Computed values

[LAK on r2SCAN geometries] a-GaZnO (Ga:Zn = 1:1), O atom (bonded to 2 Ga and 2 Zn; 2.14 Å from the defect) at interstitial H (charge +1; as a hydroxyl; nearest metals Zn at 2.4 Å, Zn at 2.4 Å, Zn at 2.4 Å, Zn at 2.7 Å and Ga at 2.7 Å) (remark: such values missed their lab check; a learned potential made the glass): ¹⁷O C_Q = -3.36 MHz